Al2 Co3 Nb1 in P4/mmm, at 10 GPa / r²SCAN / unit cell dimension a: 2.742 Å / lattice constant c: 9.263 Å / mass per unit volume: 7.718 g/cm³ / mean nearest-neighbour distance: 2.438 Å / minimum first-shell coordination distance d_min of Nb: 2.642 Å / longest center-to-vertex distance in the Nb coordination polyhedron: 2.742 Å
N2 O2 S3 in C2/c, at 4 GPa / HSE06+D3(BJ) / mean atomic volume: 14.1 Å^3/atom
MgHgO2 in R-3m / LAK / average electron effective mass: 0.47 m0
Cl6 In2 Na1 Y1 in R3 / HSE06 / bulk modulus: 15 GPa